Calculated properties

At the transition-state theory on r2SCAN+rVV10 level, (2,4-dimethylpentadienyl)(ethylcyclopentadienyl)ruthenium adsorbed on a full inhibitor layer of trimethoxy(propyl)silane (bound by Si(nPr)(OMe)3 + H* → SiC5H13O2* + CH4O; 2.8 per nm²) on amorphous SiO2 with 4.1 OH/nm² (simulation cell cross-section 1.45 nm²) (remark: not checked against measurements; one patch of a glass that a learned potential made; the slab has a lower form; with estimated vibrations) shows a lg(k_des/s⁻¹), molecular desorption, T = 150 °C of 12.6.
According to transition-state theory on optB88-vdW//r2SCAN+rVV10, tetrakis(dimethylamido)hafnium adsorbed on a full inhibitor layer of hexanethiol (bound by HexSH → C6H13S* + ½ H2; 6.1 per nm²) on bare copper(111) (simulation cell cross-section 1.48 nm²) (remark: not checked against measurements; with estimated vibrations) has a lg(k_des/s⁻¹), molecular desorption, T = 150 °C of 12.9.
According to transition-state theory on rev-vdW-DF2//r2SCAN+rVV10, H2O adsorbed on a full inhibitor layer of acetylacetone (enol) (bound by Hacac + NH2* → C5H7O2* + NH3; 3.4 per nm²) on amorphous Si3N4 with 4.3 NH2 and 4.3 NH per nm² (1.16 nm² cell) (remark: r2SCAN+rVV10 missed its lab check on layers' densities and losses; one patch of a glass that a learned potential made; the slab has a lower form) has a lg(k_des/s⁻¹), molecular desorption, T = 150 °C of 12.5.
According to transition-state theory on optB88-vdW//r2SCAN+rVV10, tetrakis(dimethylamido)hafnium adsorbed on a full inhibitor layer of acetic acid (bound by AcOH → C2H3O2* + ½ H2; 7.6 per nm²), less one molecule per cell, on bare ruthenium(0001) (simulation cell cross-section 1.57 nm²) (remark: not checked against measurements; with estimated vibrations) has a lg(k_des/s⁻¹), molecular desorption, T = 150 °C of 11.0 and a lg(k_des/s⁻¹), molecular desorption, T = 250 °C of 12.6.